Calculated properties

formula & space group & case & method & remark & result \\
\hline
4H-SiC & P63mc & Ni on C's site, on the 2a site with 4 Si neighbours at a mean 1.89 Å & DD-RSH-CAM & - & nearest-neighbour Ni–Si distance, charge state -1 2.05 Å; magnitude of the Ni displacement from its lattice site for defect charge -1 0.29 Å; nearest-neighbour Ni–Si distance, charge state -2 2.02 Å; magnitude of the Ni displacement from its lattice site for defect charge -2 0.34 Å \\
diamond cubic Si & Fd-3m & Ni on Si's site & DD-RSH-CAM & - & nearest-neighbour Ni–Si distance, charge state 0 2.37 Å; magnitude of the Ni displacement from its lattice site for defect charge 0 0.20 Å; nearest-neighbour Ni–Si distance, charge state -1 2.35 Å; magnitude of the Ni displacement from its lattice site for defect charge -1 0.17 Å \\
FeSi-type RuSi & P2_13, cubic & Ni in an interstitial position & HSE06 hybrid DFT & this charge state isn't settled & nearest-neighbour Ni–Si distance, charge state +1 2.03 Å \\
GeSi3 & P-4m2, tetragonal & Ni in an interstitial position, chemically ordered alloy & HSE06 hybrid DFT & this charge state isn't settled & nearest-neighbour Ni–Si distance, charge state +1 2.28 Å \\